1. Cd3BeTe2Se2 (space group No. 35): r2SCAN-L (remark: doubtful) hole effective mass (harmonic mean over directions) 0.635 m_0
2. Sn2CaTe3 (space group No. 164): LDA hole effective mass (harmonic mean over directions) 0.142 m_0
3. strontium thioaluminate (space group No. 97): HSE12 hole effective mass (harmonic mean over directions) 1.271 m_0
4. Zn2SrRb2SeS3 (space group No. 8): r²SCAN (remark: doubtful) hole effective mass (harmonic mean over directions) 1.025 m_0
5. Cs2K2CdAsP (space group R3m): r²SCAN hole effective mass (harmonic mean over directions) 1.447 m_0, G_VRH 6.00 GPa, Young's modulus E in the Hill approximation 15.88 GPa, ΔH_mix relative to Cs2K2CdP2 (R-3m) and Cs2K2CdAs2 (R-3m) 0.722 meV/atom, νH 0.323, polycrystalline longitudinal sound velocity 2.702 km s⁻¹
6. Cs3Rb2AuBi2 (space group R-3m): r²SCAN (remark: doubtful) hole effective mass (harmonic mean over directions) 1.020 m_0
7. Ge2SnCl4F4 (space group C2/m): vdW-DF-cx hole effective mass (harmonic mean over directions) 0.780 m_0, ΔH_mix relative to Ge2SnF8 (C2/m) and Ge2SnCl8 (C2/m) 16.61 meV/atom
8. ordered Ba0.5Sr0.5HBr2 (space group No. 6): PBEsol hole effective mass (harmonic mean over directions) 3.028 m_0, G_VRH 9.36 GPa, Young's modulus E in the Hill approximation 24.49 GPa, max. Γ phonon freq. (computed cell) 4025 cm^-1, ΔH_mix relative to BaHBr2 (Pm) and SrHBr2 (Pm) -0.684 meV/atom, νH 0.308
9. ordered BiSbS1.5Se1.5 (space group No. 26): r2SCAN+D3(BJ)+SOC hole effective mass (harmonic mean over directions) 0.629 m_0
10. V2Al2O7 (space group No. 15): r²SCAN hole effective mass (harmonic mean over directions) 2.503 m_0, maximum spin magnetic moment on a single atom 0.830 Bohr magnetons
11. ordered MoS1.4Se0.2Te0.4 (space group No. 8): r2SCAN+D3(BJ) hole effective mass (harmonic mean over directions) 0.943 m_0
12. CdZnMg4O6 (space group No. 6): PBEsol (remark: doubtful) hole effective mass (harmonic mean over directions) 1.237 m_0
13. Al4B2N2AsP3 (space group No. 1): MGGAC hole effective mass (harmonic mean over directions) 0.447 m_0
14. KCuC2 (space group P4/mmm): v2-sregTM hole effective mass (harmonic mean over directions) 1.125 m_0
15. K2CsI2Br (space group No. 65): PBEsol (remark: doubtful) hole effective mass (harmonic mean over directions) 1.026 m_0
16. MnPdO4 (space group C2/m): HSE06 (remark: not the ground state) hole effective mass (harmonic mean over directions) 1.780 m_0, maximum spin magnetic moment on a single atom 2.841 Bohr magnetons